| Formula | Case | Method | Restoring force on O at 5.89 fs [eV/Å] | Restoring force on O at 12.62 fs [eV/Å] | Restoring force on O at 19.97 fs [eV/Å] | Restoring force on O at 32.21 fs [eV/Å] | Restoring force on O at 47.99 fs [eV/Å] | Restoring force on O at 68.99 fs [eV/Å] |
|---|---|---|---|---|---|---|---|---|
| fluorinated bixbyite In2O3(111), with 10.1 F per nm² | recoil ejection of O from the surface, 7.199 eV primary knock-on atom O, 1.27 Å deeper than the outermost atom, 3 O–In bonds to the slab, directed along the normal toward vacuum, 1.78 nm² cell, 0 K, one simulation | r2SCAN molecular dynamics | 3.33 | 4.88 | 3.49 | 1.31 | 0.72 | 0.34 |